Formula	Case	Functional	Remark	Hf 4f7/2 chemical shift referenced to the substrate's own Hf 4f7/2 line [eV]
hydroxylated monoclinic HfO₂ (001) facet with 7.6 μ-OH groups per nm²	surface Hf atom (bonded to 6 O, and to Cl of the adsorbate; 1.1 Å below the adsorbate-free surface's top heavy atom) beside the adsorbed product of the step O-H* + O-HfCl3* → (O)2HfCl2* + HCl (earlier: HfCl4 binds at O-H and loses Cl as HCl), surface concentration Γ = 0.95 nm⁻²	HSE06 ΔSCF on r2SCAN+rVV10 geometries	its lab check passed, but had no case like this; the product may have lower forms; less sure for a transition metal in a compound	0.49